DFT results

gaseous SiI3OCH(CH2N(CH3)2)(CH3) | PBE0-D3(BJ) | d_Si-I: 2.44 Å
InSb (F-43m), glide on (111) with slip vector 1/6[11-2], glide-set slip | DFT-r2SCAN (remark: not checked against measurements) | γ$_{usf}$ with in-plane atomic positions held fixed and relaxation along the plane normal: 912 mJ/m² | fraction of the full slip at which the generalized stacking fault energy peaks, relaxed only along the normal: 0.5 | maximum restoring stress, relaxation along the plane normal only: 11.20 GPa | generalized stacking fault energy (GSFE) at the end of the slip path, relaxed only normal to the fault plane: 35.1 mJ/m²
a free-standing (110) film of 6 cation layers cut from tetragonal (P42/nmc) HfO2, indexed on a 3.6 × 3.6 × 5.2 Å cell, at -1.5% biaxial strain, bare | r²SCAN+rVV10 (remark: not checked against measurements; it may have no barrier to the lower form; only metastable) | interlayer spacing between cation layers 1 and 2 (numbered from the surface, averaged over both faces): 2.604 Å | interlayer spacing between cation layers 2 and 3 (numbered from the surface, averaged over both faces): 2.566 Å | interlayer spacing between cation layers 3 and 4 (numbered from the surface, averaged over both faces): 2.551 Å
Si(100)-(2×1), with one H on each dimer atom, reaction Si-H* + RuO4 → Si-(RuO4·H)*, 1.18 nm² cell | r²SCAN+rVV10 (remark: this method missed its lab check on barriers; a lower path may exist) | ΔE‡ relative to the separated reactants: -0.24 eV
beta-Ga$_{2}$O$_{3}$ (C2/m), Al-O pair (Al$_\text{Ga}$–O$_\text{i}$), charge -1, spin 1/2, on the Ga site with 6 O at a mean 2.00 Å, about C1 symmetry, nucleus: O with 3 Ga at 1.87 to 1.93 Å and 1 O at 2.13 Å, 2.13 Å from the atom with the most spin | r²SCAN on HSE06 geometries (remark: this charge is never the stable one; in a test radical the isotropic part was over 25% off the all-electron value) | ¹⁷O Fermi contact term: -55.2 MHz | ¹⁷O axial hyperfine parameter b with A∥ = a + 2b: -31.5 MHz
InGaZnO$_{4}$ with an amorphous structure, O atom (bonded to 2 In and 1 Ga; 3.46 Å from the defect) at an O vacancy (charge +2; the missing O was bonded to 2 In and 1 Ga; nearest metals Ga at 2.1 Å, In at 2.5 Å, In at 2.5 Å, Ga at 2.6 Å and Ga at 3.3 Å) | LAK on r²SCAN geometries (remark: such values missed their lab check; a learned potential made the glass) | nuclear quadrupole coupling constant C_Q of ¹⁷O: 5.17 MHz
anatase TiO$_{2}$, Ge replacing Ti (GeTi), chemical potentials referenced to the elemental phases | rev-vdW-DF2 with HSE06 band edges (remark: not checked against measurements) | defect formation energy at mid-gap: 4.75 eV | stable charge state q at midgap E$_{F}$: 0.00 e
Mo (Im-3m), constant hydrostatic P = 4 GPa, tension ∥ [111], other σ$_{ij}$ relaxed, σ and ε referenced to the state under P alone | DFT-r2SCAN | true stress at 1% tensile strain: 2.73 GPa | true stress at 2.5% tensile strain: 6.60 GPa | true stress at 5% tensile strain: 12.2 GPa | true stress at 7.5% tensile strain: 16.9 GPa | true stress at 10% tensile strain: 20.6 GPa | true stress at 12.5% tensile strain: 23.3 GPa